First-principles data

Q: What does DD-r²SCAN give for the Ti$_\text{i}$ defect in monoclinic hafnium oxide (spin magnetic moments of 0 and 1 μB in charge states 0 and -1, respectively) (remark: the spin is unsure; a lower electronic state was found; the host also self-traps holes; such values missed their lab check)?
A: The vertical PL energy, valence band hole captured by the defect at q = -1 is 4.73 eV.

Q: What does PBEsol on r²SCAN+rVV10 geometries give for Ga-for-Zn substitution at the (11$\bar{2}$0) 180° domain wall of wurtzite-structure ZnO (armchair inversion domain boundary, supercell charge +1, wall cross-section 116 Å² per defect, wall advancing without bending) (remark: not checked against measurements)?
A: The E$_b$ of the pristine domain wall (same wall area) is 0.956 eV.

Task: estimate the ωB97M-V without VV10//ωB97X-D3(BJ) result for gaseous Lu(OH) (name: hydroxolutetium).
Answer: molecular dipole moment 0.16 D

Q: What does r²SCAN+rVV10 give for adsorption system of TaI$_5$ on hydroxylated Al$_2$O$_3$(0001) (α phase), 15.3 bridging OH nm^-2 (adsorbed without dissociation, 0.73/nm²) (remark: a bond of the surface opens)?
A: The shortest Ta-O bond length between adsorbate and surface is 1.82 angstrom, the length of the shortest O-H···I H-bond, measured from the surface H atom to the acceptor is 2.22 angstrom and the largest adsorption-induced change in I-Ta bond length is 0.216 angstrom.

Q: What does ωB97X-D3(BJ) give for gaseous Te(NMe2)(OH)⁺ (doublet, cation of: (dimethylamido)(hydroxo)tellurium)?
A: The Hirshfeld charge on Te is 0.70 e, the Hirshfeld (stockholder) charge on the dimethylamido moiety is 0.33 e, the charge on the hydroxy group from Hirshfeld population analysis is -0.02 e, the Hirshfeld spin population on the Te atom is 0.46, the integrated spin density on the dimethylamido moiety (Hirshfeld partitioning) is 0.51 and the Hirshfeld spin on the coordinated OH group is 0.03.

Task: estimate the HISS result for Fe substituting for Ga near the a-Al$_2$O$_3$/a-InGaZnO$_4$ interface (2.3 Å into the a-InGaZnO$_4$ from interface 1) (remark: one site in one model; the glass itself may hold the carrier; the same calculation in HSE06 missed its lab check).
Answer: (+2/+1) charge transition level above the a-InGaZnO$_4$ VBM 0.44 eV

Task: estimate the harmonic transition-state theory on optB88-vdW//rev-vdW-DF2 result for the reaction ScCp3* → ScCp2* + (Cp)* on Al/Sc-terminated Al3Sc(111) (remark: the same calculation in rev-vdW-DF2 missed its lab check on barriers; no saddle, as the path falls straight to the products).
Answer: lg(k$_{fwd}$/s⁻¹) at 200 °C 11.7, lg(k$_{fwd}$/s⁻¹) at 300 °C 11.8, lg(k$_{fwd}$/s⁻¹) at 400 °C 11.9, log10 of the reverse rate coefficient in s⁻¹ per surface site at 300 °C, for unit coverages of the reacting species 4.6 and common logarithm of the reaction probability per molecule striking the surface from the gas at 300 °C 0.0

Task: estimate the LAK on r²SCAN geometries result for an O atom (bonded to 2 In and 1 Ga; 3.60 Å from the defect) at an O vacancy (charge 0; the missing O was bonded to 1 Ga and 2 Zn; nearest metals Ga at 1.6 Å, Zn at 1.7 Å, Zn at 1.8 Å, In at 3.0 Å and Ga at 3.4 Å) in In-Ga-Zn oxide (amorphous, 5:1:3 metal atomic ratio) (remark: such values missed their lab check; a learned potential made the glass; the sign means little, as η is near 1).
Answer: nuclear quadrupole coupling constant C_Q of ¹⁷O -4.25 MHz

Q: What does r²SCAN on r²SCAN+rVV10 geometries give for Ta in place of Hf paired with N in place of O at the 180° domain wall on (010) in polar orthorhombic (Pca21) Hf0.5Zr0.5O2 (wall migration path with O inside its original cation tetrahedron, cation layers stacked alternately along c, same tetragonal pattern and aligned polar layers across the wall, defect (q = 0) on nonpolar parent sites (0, 0, 0) and (0.25, -0.25, 0.25), O site of coordination number 3, one defect for every 53 Å² of wall) (remark: not checked against measurements)?
A: The E$_b$ of the pristine domain wall (same wall area) is 0.158 eV.

Task: estimate the transition-state theory on rev-vdW-DF2//r²SCAN+rVV10 result for the reaction MoCp2H2 → C10H11Mo* + H* (by C-H scission; MoCp2H2 = bis(cyclopentadienyl)dihydridomolybdenum) at a full inhibitor layer of acetylacetone (enol) (bound by Hacac → C5H7O2* + ½ H2; 3.3 per nm²) on pristine Mo(110) (A = 1.54 nm², P = 10 Pa) (remark: not checked against measurements; a higher saddle may lie on the way; a product has no bond to the surface, and might desorb; with estimated vibrations).
Answer: lg(k$_{rev}$/s⁻¹), T = 250 °C -5.2

Task: estimate the HSE06 on r²SCAN geometries result for an O atom (bonded to 1 In and 2 Ga at 1.88 to 2.13 Å) in In-Ga-Zn oxide (amorphous, 2:3:1 metal atomic ratio) (quenched, defect-free, sample ID 1) (remark: such values missed their lab check; a learned potential made the glass).
Answer: nuclear quadrupole coupling constant C_Q of ¹⁷O 5.88 MHz

Task: estimate the rev-vdW-DF2 result for the reaction CCHCHCHC* → CHCHC* + CHC* on Al-terminated Al3Ti(110).
Answer: d$_{TS}$(C–C) of the breaking bond 2.16 angstrom, magnitude of the imaginary vibrational wavenumber at the saddle point, slab kept rigid 327 1/cm, q$_{Bader}$(ads) at the TS -4.59 e and ZPE difference between transition state and initial state -0.10 eV